Simulation summary

amorphous InGaZnO4 of low density (5.53 g/cm³), Ga atom (neighbours O at 1.84, 1.87, 1.88 and 1.90 Å; nearest metal Zn at 3.21 Å; 4.65 Å from the defect) at an O vacancy (charge +1; the missing O was bonded to 1 In, 1 Ga and 1 Zn; nearest metals Ga at 1.9 Å, In at 2.1 Å, Zn at 2.7 Å, Zn at 2.8 Å and Zn at 3.4 Å) by LAK on r²SCAN geometries (remark: a learned potential made the glass; it may ionize in a larger cell; this form is never the stable one in HSE06) → s-orbital spin population in the atom's PAW sphere 0.004 electrons, l = 1 projected spin population in the atom's PAW augmentation sphere 0.003 electrons, d-projected spin population within the atomic PAW sphere 0.001 electrons